Computed values

## amorphous Si₀.₆₃Ca₀.₃₇O₀.₆₈₄N₀.₆₃₁
r2SCAN+rVV10 results
remark: a learned potential made the glass
mass per unit volume: 2.90 g/cm³